Computed values

Formula, Space group, Theory, Remark, Hole effective mass (harmonic mean over directions) [mₑ]
cadmium vanadium oxide CdV2O6, Amm2, OFR2, doubtful, 1.951